Calculated properties

W10CuAg [Immm] / EAM (force field) / bulk modulus: 247 GPa